Calculated properties

Within HSE06 hybrid DFT, W2NaRb2CsO8 (P-3m1, trigonal) is found to have a calculated band gap of 6.50 eV.
Within a test of r2SCAN's magnetic order (no splitting calculated), MnLi2OS (Pmma, orthorhombic) is found to have a mean altermagnetic splitting in HSE06 of 0.000 eV.
Au2PtPd (R-3m, rhombohedral) was studied in r2SCAN meta-GGA, where its bulk modulus equals 191 GPa.
Within r2SCAN+rVV10, AlF3·H2O (Cm, monoclinic) is found to have a net moment of 0.00 μB/atom.